Computed values

PBE gives a two-dimensional crystal of TiSeTe (remark: doubtful) a workfunction of 5.02 eV. r2SCAN gives chalcopyrite cadmium tin arsenide a c44 of 35.06 GPa, an isotropic Poisson ratio (VRH) of 0.299, a vL (polycrystal) of 4.007 km/s, a transverse sound velocity vt of the polycrystalline aggregate of 2.147 km/s and a θD from the mean sound velocity of 234.2 K. In experiments on it, the transverse speed of sound is 2.06 km/s and the Debye temperature is 234 K (from data near 4 K, thermal conductivity).